Simulation summary

Formula & Space group & Case & Theory & Density of states within about 0.2 eV of the Fermi energy [states/eV per atom] \\
\hline
AlNi2W & Fm-3m, No. 225 & 8 GPa & AM05 & 0.628 \\